Pd1 Pr1 Sb2 [P4/nmm, #129] / r2SCAN+rVV10 / principal EFG component V_zz at the Pd site 3.05 ×10²¹ V/m² / EFG asymmetry parameter η at the Pd site 0.00 / magnitude of the Pd quadrupole coupling constant 48.6 MHz / highest NQR transition frequency for Pd 14.6 MHz
Cu3 F6 K1 O8 P3 [C2/c, #15] / r²SCAN / effective electron mass at 6° to the a* axis 23 m_0 / electron effective mass along [010] 44 m_0
C32H28N6NiO4 [P-1, #2] / r2SCAN+rVV10 / energy separation to the next valence band of the same spin 0.51 eV / depth of the opposite-spin valence-band top below the VBM 0.52 eV
Ag1 As1 Ga2 O6 [C2/c, #15] / HSE / theoretical band gap 3.17 eV
Br4 I2 Np1 Tl2 [C2/m, #12] / r2SCAN+rVV10 / ΔE_f -1.23 eV atom⁻¹
Bi5 Mg2 Rh1 [Cmcm, #63] / r2SCAN+rVV10 / principal EFG component V_zz at the Mg site -1.08 ×10²¹ V/m² / EFG asymmetry parameter η at the Mg site 0.71 / magnitude of the Mg quadrupole coupling constant 5.22 MHz / highest NQR transition frequency for Mg 1.45 MHz / principal EFG component V_zz at the Rh site 0.91 ×10²¹ V/m² / EFG asymmetry parameter η at the Rh site 0.38
CmNbO4 [P2/c] / r2SCAN shifted to the HSE06 gap / long-wavelength refractive index 2.15 / high-frequency relative permittivity 4.63 / n(589 nm) 2.20 / long-wavelength refractive-index anisotropy 0.135 / birefringence at a wavelength of 589 nm 0.150 / Abbe coefficient 34
Ca4Pt3 [R-3m] / r²SCAN / Pt 5d orbital occupancy per atom 9.5 / Pt 5d-band center vs. E_F (occupied states) -2.90 eV
Ga4 La3 Sc4 [Immm, #71] / r²SCAN / Ga 4s orbital occupancy per atom 1.2 / Ga 4s-band center vs. E_F (occupied states) -6.16 eV / Ga 4p orbital occupancy per atom 2.6 / Ga 4p-band center vs. E_F (occupied states) -1.53 eV
Sc2AuAl [P4/mmm] / r²SCAN / average volume of scandium atoms by Bader partitioning 11.8 Å³ / average volume of gold atoms by Bader partitioning 27.7 Å³ / average volume of aluminum atoms by Bader partitioning 26.7 Å³
MgCo2B6 [Immm] / r²SCAN / imaginary dielectric function ε_2 (interband only) at 3 eV 6.0 / imaginary dielectric function ε_2 (interband only) at 5 eV 10
Ag5 Bi1 S6 [C2/m, #12] / r²SCAN / R at λ = 450 nm 29 % / R at λ = 550 nm 39 % / R at λ = 633 nm 52 % / R at λ = 650 nm 54 %
Np2 Rb3 Se6 U1 [C2/m, #12] / HSE / theoretical band gap 0.90 eV
Ca1 Nb1 O6 Ta1 [P-31c, #163] / r²SCAN / minimum Nb–O interatomic distance 1.99 Å / minimum Ta–O interatomic distance 1.99 Å / minimum Ca–O interatomic distance 2.40 Å
CaCm2Te4 [P2/m] / r2SCAN+rVV10 / electron effective mass 0.45 m_0
cubic perovskite ScRh3B / r²SCAN / imaginary dielectric function ε_2 (interband only) at 3 eV 16 / imaginary dielectric function ε_2 (interband only) at 5 eV 9.2